[r²SCAN] CuGaO6Ti2 (R3, rhombohedral): theoretical band gap = 1.08 eV
[HSE06] BeMg5NiS8 (Immm, orthorhombic): V/N = 17.3 A^3/atom